DFT results

[LAK on r²SCAN geometries] cubic SrTiO3 (Pm-3m) with Nb on 6.25% of the Ti sites (1.0×10²¹ cm⁻³), periodic array of neutral dopants, at the undoped r2SCAN lattice, no spin-orbit coupling (remark: not checked against measurements; forms that distort the whole host were lower): number of free electrons per dopant atom = 1
[HSE06 on r²SCAN geometries] Si-doped GaAlAs2 (P-4m2, 6.25% of Ga sites substituted, 6.8×10²⁰ cm⁻³), ordered alloy, neutral dopants in a periodic supercell, undoped r2SCAN lattice parameters, without SOC (remark: not checked against measurements): number of free electrons per dopant atom = 1, calculated undoped host band gap = 1.825 eV
[r²SCAN] InAlP2 (P-4m2) with 6.25% of the P sites occupied by S (1.4×10²¹ cm⁻³), ordered alloy, neutral dopants in a periodic supercell, undoped r2SCAN lattice parameters, without SOC (remark: not checked against measurements): number of free electrons per dopant atom = 1
[r²SCAN] InGaZnO4 (R3m) with Br on 2.78% of the O sites (1.4×10²¹ cm⁻³), crystal with Ga and Zn in separate layers, periodic array of neutral dopants, site beside 1 Ga and 3 Zn, at the undoped r2SCAN lattice, site symmetry m, no spin-orbit coupling (remark: not checked against measurements): number of free electrons per dopant atom = 1
[LAK on r²SCAN geometries] cubic In2O3 (Ia-3) doped with 1.9×10²¹ cm⁻³ Br (4.17% of the O sites), periodic dopants in charge state q = 0, undoped lattice parameters from r2SCAN, w/o SOC (remark: not checked against measurements): number of free electrons per dopant atom = 1
[HSE06 on r²SCAN geometries] heavily O-doped InN (P6₃mc) at a doping level of 8.9×10²⁰ cm⁻³ (2.78% of N replaced), periodic dopants in charge state q = 0, undoped lattice parameters from r2SCAN, w/o SOC (remark: not checked against measurements): number of free electrons per dopant atom = 1, calculated undoped host band gap = 0.660 eV
[r²SCAN] W-doped InGaZnO4 (R3m, 6.25% of Ga sites, 7.7×10²⁰ cm⁻³), Ga–Zn layer-segregated crystal, periodically repeated neutral dopant, fixed undoped r2SCAN cell, 3m-symmetric site, no spin–orbit coupling (remark: not checked against measurements; another form is close in energy, and other methods may prefer it; one dopant per cell can't show mixed charge states): number of free electrons per dopant atom = 1
[TASK on r²SCAN geometries] α-Ga2O3 (R-3c) with H on 1.04% of the O sites (6.5×10²⁰ cm⁻³), periodic array of neutral dopants, at the undoped r2SCAN lattice, no spin-orbit coupling (remark: not checked against measurements): number of free electrons per dopant atom = 1